formula  symmetry  theory  result
PrAuAs2  Cmce, no. 64  DFT-r2SCAN  average volume per atom 22.1 Å³/atom
KBaTa2O6  Fm-3m, no. 225  DFT-r2SCAN  compression modulus 203 GPa